First-principles data

## orthorhombic ZnSiO3 [Pnma, orthorhombic], fixed ZnGeO3 cell
DFT (PBEsol) results
photon energy at which the absorption coefficient reaches 10 μm⁻¹: 4.334 eV
reflectivity at 589 nm: 13.54 %
n(589 nm): 2.165
k (589 nm): 0.000
n(193 nm): 2.553
k (193 nm): 0.717
observed: unstrained ZnSiO3 (amorphous): refractive index 1.65 (at 589 nm)

## monoclinic Sb2S3 [P2_1/m, monoclinic]
r²SCAN+D4 results
photon energy at which the absorption coefficient reaches 10 μm⁻¹: 1.604 eV
reflectivity at 589 nm: 47.08 %
n(589 nm): 4.547
k (589 nm): 1.897
n(193 nm): 1.285
k (193 nm): 1.944
observed: Sb2S3 (amorphous): refractive index 3.148 (at 633 nm, ellipsometry)

## perovskite TiCdO3 [Pnma, orthorhombic], uniaxial [001] strain of +1.6%, laterally clamped
evGW0@r²SCAN results
photon energy at which the absorption coefficient reaches 10 μm⁻¹: 4.130 eV
reflectivity at 589 nm: 17.29 %
n(589 nm): 2.423
k (589 nm): 0.000
n(193 nm): 1.724
k (193 nm): 1.179

## monoclinic Hf2K2O5 [C2/m, monoclinic]
SCAN+rVV10 results
photon energy at which the absorption coefficient reaches 10 μm⁻¹: 5.861 eV
reflectivity at 589 nm: 8.319 %
n(589 nm): 1.811
k (589 nm): 0.000
n(193 nm): 2.444
k (193 nm): 0.403

## LiAgCrO4 [I-4]
RS-DDH results
photon energy at which the absorption coefficient reaches 10 μm⁻¹: 4.101 eV
reflectivity at 589 nm: 12.14 %
n(589 nm): 2.070
k (589 nm): 0.000
n(193 nm): 1.977
k (193 nm): 1.070

## orthorhombic Zn3BeTeS3 [Imm2, orthorhombic], Cm atomic arrangement with 42% mixed pairs
r²SCAN0 results
photon energy at which the absorption coefficient reaches 10 μm⁻¹: 4.948 eV
reflectivity at 589 nm: 16.18 %
n(589 nm): 2.346
k (589 nm): 0.000
n(193 nm): 3.345
k (193 nm): 0.948

## c-BN, +2.4% shear deformation between [110] and [001]
hybrid DFT (HSE06) results
photon energy at which the absorption coefficient reaches 10 μm⁻¹: 10.47 eV
reflectivity at 589 nm: 11.54 %
n(589 nm): 2.029
k (589 nm): 0.000
n(193 nm): 2.193
k (193 nm): 0.000
observed: unstrained BN (cubic, F-43m): refractive index 2.12

## monoclinic CdCs2SbH [P2_1/m, monoclinic], fixed Cs2CdAsH cell
hybrid DFT (HSE06) results
photon energy at which the absorption coefficient reaches 10 μm⁻¹: 2.218 eV
reflectivity at 589 nm: 26.78 %
n(589 nm): 3.132
k (589 nm): 0.187
n(193 nm): 1.636
k (193 nm): 1.244

## rhombohedral Al3InBP5 [R3m, rhombohedral]
hybrid DFT (HSE06) results
photon energy at which the absorption coefficient reaches 10 μm⁻¹: 3.602 eV
reflectivity at 589 nm: 25.47 %
n(589 nm): 3.036
k (589 nm): 0.058
n(193 nm): 2.249
k (193 nm): 3.080

## hexagonal SiO2 [P6_322, hexagonal], -0.8% [11-20] uniaxial strain
DFT (r2SCAN) results
photon energy at which the absorption coefficient reaches 10 μm⁻¹: 8.512 eV
reflectivity at 589 nm: 3.367 %
n(589 nm): 1.450
k (589 nm): 0.000
n(193 nm): 1.560
k (193 nm): 0.000
observed: unstrained SiO2 (quartz, P3121): refractive index 1.552 (single crystal, at 515 nm)

## trigonal Al4Ga2As3Sb3 [P3m1, trigonal]
r²SCAN+D3(BJ) results
photon energy at which the absorption coefficient reaches 10 μm⁻¹: 2.240 eV
reflectivity at 589 nm: 34.76 %
n(589 nm): 3.839
k (589 nm): 0.351
n(193 nm): 1.135
k (193 nm): 2.567

## TlI-type SnS
r²SCAN+rVV10 results
photon energy at which the absorption coefficient reaches 10 μm⁻¹: 1.445 eV
reflectivity at 589 nm: 49.18 %
n(589 nm): 5.117
k (589 nm): 1.689
n(193 nm): 1.260
k (193 nm): 2.116
observed: SnS (orthorhombic): refractive index 3.6 (single crystal, infrared, extrapolated to zero wavelength, excluding lattice and free-carrier parts, infrared reflection)

## monoclinic TiSeS4 [P2/m, monoclinic], -3.6% biaxial (100) strain at constant perpendicular cell length
rev-vdW-DF2 results
photon energy at which the absorption coefficient reaches 10 μm⁻¹: 0.918 eV
reflectivity at 589 nm: 43.18 %
n(589 nm): 3.774
k (589 nm): 1.944
n(193 nm): 0.724
k (193 nm): 1.930

## monoclinic CaSrP4O8 [Cm, monoclinic]
mBJ results
photon energy at which the absorption coefficient reaches 10 μm⁻¹: 5.010 eV
reflectivity at 589 nm: 7.435 %
n(589 nm): 1.750
k (589 nm): 0.000
n(193 nm): 1.906
k (193 nm): 0.270

## ST12 Ge
DFT (PBEsol) results
photon energy at which the absorption coefficient reaches 10 μm⁻¹: 0.975 eV
reflectivity at 589 nm: 65.69 %
n(589 nm): 5.887
k (589 nm): 4.605
n(193 nm): 0.765
k (193 nm): 2.498
observed: Ge (diamond, Fd-3m): refractive index 4 (298 K)

## BaMgNH [P63mc]
hybrid DFT (HSE06) results
photon energy at which the absorption coefficient reaches 10 μm⁻¹: 3.059 eV
reflectivity at 589 nm: 18.33 %
n(589 nm): 2.497
k (589 nm): 0.000
n(193 nm): 1.821
k (193 nm): 1.246

## rhombohedral RhAuO2 [R-3m, rhombohedral], +1.8% shear deformation between [1-100] and [0001]
DFT (r2SCAN) results
photon energy at which the absorption coefficient reaches 10 μm⁻¹: 1.540 eV
reflectivity at 589 nm: 41.40 %
n(589 nm): 3.590
k (589 nm): 1.854
n(193 nm): 1.823
k (193 nm): 1.202

## SrBi2O6 [P-31m], +3% uniaxial strain along [11-20]
hybrid DFT (HSE06) results
photon energy at which the absorption coefficient reaches 10 μm⁻¹: 3.373 eV
reflectivity at 589 nm: 12.82 %
n(589 nm): 2.116
k (589 nm): 0.000
n(193 nm): 1.972
k (193 nm): 0.603

## tetragonal LiBSe2 [I-42d, tetragonal], -0.5% [001] uniaxial strain
DFT (PBEsol) results
photon energy at which the absorption coefficient reaches 10 μm⁻¹: 3.713 eV
reflectivity at 589 nm: 22.98 %
n(589 nm): 2.841
k (589 nm): 0.000
n(193 nm): 2.280
k (193 nm): 2.312

## HfZr2S4Se2 [P-3m1]
r²SCAN+D3(BJ) results
photon energy at which the absorption coefficient reaches 10 μm⁻¹: 1.740 eV
reflectivity at 589 nm: 40.22 %
n(589 nm): 3.895
k (589 nm): 1.449
n(193 nm): 2.027
k (193 nm): 2.119

## LiLuCl4 [I41/a]
DD-r²SCANH results
photon energy at which the absorption coefficient reaches 10 μm⁻¹: 7.875 eV
reflectivity at 589 nm: 7.739 %
n(589 nm): 1.771
k (589 nm): 0.000
n(193 nm): 2.016
k (193 nm): 0.000

## orthorhombic ZnCu2SiSe4 [Pmn2_1, orthorhombic], P = 2 GPa
DFT (r2SCAN) results
photon energy at which the absorption coefficient reaches 10 μm⁻¹: 2.657 eV
reflectivity at 589 nm: 27.15 %
n(589 nm): 3.160
k (589 nm): 0.211
n(193 nm): 2.393
k (193 nm): 1.972

## tetragonal AlGa4CuTe8 [P-42m, tetragonal], +1.5% [001] uniaxial strain
Hartree-Fock results
photon energy at which the absorption coefficient reaches 10 μm⁻¹: 6.396 eV
reflectivity at 589 nm: 14.51 %
n(589 nm): 2.231
k (589 nm): 0.000
n(193 nm): 3.054
k (193 nm): 0.174

## monoclinic NbInP2O8 [C2/m, monoclinic]
DFT (PBEsol) results
photon energy at which the absorption coefficient reaches 10 μm⁻¹: 3.338 eV
reflectivity at 589 nm: 15.11 %
n(589 nm): 2.271
k (589 nm): 0.043
n(193 nm): 1.212
k (193 nm): 1.002

## rhombohedral TiPbO3 [R3c, rhombohedral]
TASK results
photon energy at which the absorption coefficient reaches 10 μm⁻¹: 4.056 eV
reflectivity at 589 nm: 18.70 %
n(589 nm): 2.524
k (589 nm): 0.000
n(193 nm): 2.644
k (193 nm): 1.071
observed: TiPbO3 (tetragonal, P4mm): refractive index 2.75 (at 589 nm)

## orthorhombic Cs4Au2PBi [Amm2, orthorhombic]
MS0 results
photon energy at which the absorption coefficient reaches 10 μm⁻¹: 1.790 eV
reflectivity at 589 nm: 32.82 %
n(589 nm): 3.429
k (589 nm): 0.895
n(193 nm): 1.171
k (193 nm): 1.024

## monoclinic Ga7P2As3Sb2 [Cm, monoclinic], P = 2 GPa
hybrid DFT (HSE06) results
photon energy at which the absorption coefficient reaches 10 μm⁻¹: 2.527 eV
reflectivity at 589 nm: 34.02 %
n(589 nm): 3.790
k (589 nm): 0.189
n(193 nm): 1.531
k (193 nm): 2.910

## rhombohedral Bi2CaGeO6 [R3, rhombohedral], fixed CaBi2NbO6 cell
QSGW results
photon energy at which the absorption coefficient reaches 10 μm⁻¹: 4.963 eV
reflectivity at 589 nm: 14.14 %
n(589 nm): 2.205
k (589 nm): 0.000
n(193 nm): 2.800
k (193 nm): 1.265

## cubic VKBr6 [F-43m, cubic]
GW (G0W0@r²SCAN) results
photon energy at which the absorption coefficient reaches 10 μm⁻¹: 2.275 eV
reflectivity at 589 nm: 27.69 %
n(589 nm): 3.208
k (589 nm): 0.199
n(193 nm): 1.855
k (193 nm): 1.026

## tetragonal GaAlIr2Fe2Hf2 [P-4m2, tetragonal]
DFT (r2SCAN) results
photon energy at which the absorption coefficient reaches 10 μm⁻¹: 0.989 eV
reflectivity at 589 nm: 51.28 %
n(589 nm): 4.365
k (589 nm): 2.656
n(193 nm): 1.935

## monoclinic Al2Ga4N5P [Cm, monoclinic], P = 2 GPa
DFT (r2SCAN) results
photon energy at which the absorption coefficient reaches 10 μm⁻¹: 3.811 eV
reflectivity at 589 nm: 19.84 %
n(589 nm): 2.606
k (589 nm): 0.036
n(193 nm): 2.836
k (193 nm): 1.508

## trigonal Ag2CaS2 [P-3m1, trigonal], P = 20 GPa
r²SCAN+rVV10 results
photon energy at which the absorption coefficient reaches 10 μm⁻¹: 3.487 eV
reflectivity at 589 nm: 24.50 %
n(589 nm): 2.947
k (589 nm): 0.182
n(193 nm): 2.070
k (193 nm): 1.798